crystal & space group & case & theory & result \\
\hline
Ga4SiO8 & C2/m & interstitial Zn & r2SCAN, against HSE06's band edges & defect's donor level, below the conduction-band bottom 0.56 eV; defect's deepest level, from the nearer band edge 0.74 eV \\
triclinic Hf7SiO16 & #1 & beryllium interstitial & r2SCAN, against HSE06's band edges & defect's donor level, below the conduction-band bottom 1.11 eV; defect's deepest level, from the nearer band edge 1.11 eV \\
trigonal Bi4As2Se3 & #164 & nitrogen interstitial & r2SCAN+rVV10, against HSE06's band edges & defect's donor level, below the conduction-band bottom 0.50 eV; defect's acceptor level, above the valence-band top 0.32 eV; defect's deepest level, from the nearer band edge 0.30 eV \\
tetragonal Ga4Sb3As & #121 & zinc interstitial & r2SCAN+rVV10, against HSE06's band edges & defect's donor level, below the conduction-band bottom 0.55 eV; defect's deepest level, from the nearer band edge 0.32 eV \\
Cu2HgSnSe2S2 & C2 & interstitial Pt & r2SCAN, against HSE06's band edges & defect's donor level, below the conduction-band bottom 0.32 eV; defect's deepest level, from the nearer band edge 0.19 eV \\
monoclinic V2O5 & #12 & manganese-for-vanadium substitution & r2SCAN+rVV10, against HSE06's band edges & defect's donor level, below the conduction-band bottom 1.85 eV; defect's acceptor level, above the valence-band top 2.34 eV; defect's deepest level, from the nearer band edge 1.28 eV \\
Ag3Hg2In3Te8 & P-4 & interstitial Ni & r2SCAN+rVV10, against HSE06's band edges & defect's donor level, below the conduction-band bottom 0.19 eV; defect's deepest level, from the nearer band edge 0.19 eV \\
Sr5Ga6O14 & P21/c & interstitial Ca & r2SCAN, against HSE06's band edges & defect's donor level, below the conduction-band bottom 0.63 eV; defect's deepest level, from the nearer band edge 0.63 eV \\